{"compound": "an O vacancy with Mg in place of Hf beside it near the interface of monoclinic HfO2(001) on amorphous SiO2", "system": "0.7 Å into the monoclinic HfO2 from interface 1", "method": "HSE06", "remark": "one site in one model", "net spin moment (charge state -1) [μB]": 1, "largest Hirshfeld spin of one atom, on Hf (charge state -1) [μB]": 0.59}